Computed values

With B3LYP-D4/C-PCM with no outer waters, we obtain for the uncharged aqueous species [Ru(C<sub>2</sub>H<sub>3</sub>O<sub>2</sub>)<sub>3</sub>(H<sub>2</sub>O)<sub>3</sub>] (octahedral, doublet, ligand bound by 3 carboxyl O; ligand, in any protonation state: acetate) a shortest Ru–O bond distance to the ligand's carboxyl O of 2.016 Å, a maximum Ru–O(carboxyl) bond distance of 2.039 Å, a shortest Ru–O(water) distance of 2.072 Å and a maximum Ru–O(water) bond length of 2.097 Å.

Calculations on aqueous [Ru(C3H2O4)2(OH)(H2O)]²⁻ (octahedral, doublet, ligand bound by 4 carboxyl O; ligand, in any protonation state: malonate) with B3LYP-D4/C-PCM with no outer waters yield a shortest Ru–O bond distance to the ligand's carboxyl O of 2.033 Å, a maximum Ru–O(carboxyl) bond distance of 2.074 Å, a Ru–O distance to the hydroxido ligand of 1.961 Å and a d(Ru–OH2) of 2.151 Å.